Calculated properties

Task: estimate the LDA result for a neutral Al vacancy (site 1 of 2) in defect chalcopyrite CdAl2S4 (space group I-4) (35-atom cell, from the pure elements) (remark: doubtful: it includes the strain energy of another functional's geometry).
Answer: formation enthalpy 5.8 eV

Q: What does r²SCAN50 give for Bi substituting for Te (site 3 of 3) in BaAg2SiSTe3 (space group P1) (8.33% Bi)?
A: The calculated occupied-unoccupied gap is 2.706 eV, the M_tot per cell is 1 μB and the largest atomic spin magnetic moment is 0.292 μB.

Task: estimate the r²SCAN+SOC result for a neutral Ta antisite on the Mo site in monoclinic TaNbMoP3 (space group Cm, monoclinic) (36-site supercell, all Δμ = 0 relative to the elemental phases) (remark: doubtful: it includes the strain energy of another functional's geometry).
Answer: formation enthalpy -0.8 eV

Q: What does PBEsol give for a neutral Cu-site vacancy in rhombohedral RuCo2CuAl4 (space group R-3m, rhombohedral) (calculated in a cell of 32 atoms)?
A: The electronic density of states near the Fermi level (within about 0.4 eV) is 0.544 states/eV per atom.

Task: estimate the HSE06 result for orthorhombic AgCuNiSn (space group Ama2, orthorhombic).
Answer: electronic density of states near the Fermi level (within about 0.2 eV) 0.283 states/eV per atom

Q: What does SG4 give for tetragonal ZrRhAg2(100) (space group I4/mmm, tetragonal) (3.8 Å thick layer)?
A: The surface formation energy is 1.8 J m⁻².

Q: What does r2SCAN give for a neutral P vacancy in La3Rh9P2 (space group P-3m1) (28-atom cell)?
A: The average outward breathing displacement of the defect's nearest neighbours is -0.213 Å and the largest host-atom relaxation distance is 0.334 Å.

Task: estimate the rVV10 result for a sheet of As2OS2 (space group P1) (2 layers).
Answer: valence band maximum below the vacuum level 5.8 eV

Q: What does r2SCAN give for orthorhombic ScAgSnS4 (space group Imma, orthorhombic)?
A: The length of lattice vector a is 7.579 Å, the lattice parameter b is 7.639 Å and the unit-cell parameter c is 10.77 Å.

Task: estimate the r2SCAN result for the (11-20) surface of MgTi5 (space group P-6m2) (4.4 Å film).
Answer: work function 3.3 eV

Q: What does r2SCAN give for orthorhombic MgCu2SiTeS3 (space group Pmn21, orthorhombic)?
A: The mean atomic volume is 21 Å^3/atom.

Task: estimate the EAM (force field) result for Fe3Ni2Pd3 (space group Cmmm).
Answer: bulk modulus K 158 GPa

Task: estimate the HSE06 result for orthorhombic CrPt5(010) (space group Cmmm, orthorhombic) (5.8 Å thick layer).
Answer: total magnetic moment per atom 0.6 μB per atom

Task: estimate the PBEsol result for trigonal EuCd2Sb2 (space group P-3m1, trigonal) (remark: doubtful).
Answer: electronic density of states near the Fermi level (within about 0.4 eV) 1.169 states/eV per atom

Q: What does r2SCAN give for tetragonal Nb5Al3(101) (space group I4/mcm, tetragonal) (11.3 Å thick layer)?
A: The electronic density of states near the Fermi level (within about 0.2 eV) is 0.821 states/eV per atom.

Q: What does optPBE-vdW give for a neutral Au-site vacancy (site 3 of 3) in orthorhombic Au5Ag6Cu (space group Immm, orthorhombic) (calculated in a cell of 36 atoms)?
A: The electronic density of states near the Fermi level (within about 0.4 eV) is 0.274 states/eV per atom.